Simulation summary

Hf₂Ti₂N₃ (C2/m, monoclinic), dilute limit of Cu doping; r²SCAN; heat of solution of Cu: 2.42 eV; heat of solution of Cu at saturation: 2.50 eV; change of volume by one atom of Cu: 1.3 Å³; excess of the heat at saturation over that from the element: 0.09 eV
Nb₃B₄ (Immm, orthorhombic), dilute limit of Cu doping; r²SCAN; heat of solution of Cu: 1.33 eV; heat of solution of Cu at saturation: 1.33 eV; change of volume by one atom of Cu: 7.5 Å³; excess of the heat at saturation over that from the element: 0.00 eV
Ti2CN (P4/mmm), dilute Cu solute; r²SCAN; heat of solution of Cu: 2.97 eV; heat of solution of Cu at saturation: 2.97 eV; change of volume by one atom of Cu: 8.8 Å³; excess of the heat at saturation over that from the element: 0.00 eV
Mo₂C (P3̄1m, trigonal), dilute limit of Cu doping; r²SCAN; heat of solution of Cu: 1.35 eV; heat of solution of Cu at saturation: 1.35 eV; change of volume by one atom of Cu: -1.9 Å³; excess of the heat at saturation over that from the element: 0.00 eV
V₃SiC (Cmcm, orthorhombic), dilute limit of Cu doping; r²SCAN; heat of solution of Cu: 0.35 eV; heat of solution of Cu at saturation: 0.35 eV; change of volume by one atom of Cu: 0.5 Å³; excess of the heat at saturation over that from the element: 0.00 eV
Hf₃ZrN (Cm, monoclinic), dilute limit of Cu doping; r²SCAN; heat of solution of Cu: 1.33 eV; heat of solution of Cu at saturation: 1.91 eV; change of volume by one atom of Cu: -8.3 Å³; excess of the heat at saturation over that from the element: 0.57 eV
Hf2MoC3 (P-3m1), dilute Cu solute; r²SCAN; heat of solution of Cu: 2.02 eV; heat of solution of Cu at saturation: 2.02 eV; change of volume by one atom of Cu: 8.3 Å³; excess of the heat at saturation over that from the element: 0.00 eV
FeCo2B (Pnma), dilute Cu solute; r²SCAN; heat of solution of Cu: 0.30 eV; heat of solution of Cu at saturation: 0.30 eV; change of volume by one atom of Cu: -0.3 Å³; excess of the heat at saturation over that from the element: 0.00 eV